Calculated properties

ZrSiO4 (I41/amd, #141), silicon–oxygen divacancy (V_{Si}–V_{O}), charge -1, spin 1/2, about C1 symmetry, nucleus: O with 2 Zr at 1.92 to 2.00 Å, 2.6 Å from the atom with the most spin | r2SCAN on HSE06 geometries (remark: this charge is never the stable one; in a test radical the isotropic part was over 25% off the all-electron value) | isotropic ¹⁷O HFCC -11.4 MHz | anisotropic ¹⁷O hyperfine coupling constant b (A∥ = a + 2b) -5.01 MHz